crystal; space group; functional; result
Y3Pt2Si; Pnma, No. 62; DFT-r2SCAN; net magnetization 0.0 μ_B/atom
SrMnNiP2; P4/nmm, No. 129; DFT-r2SCAN; V/N 18 Å³ per atom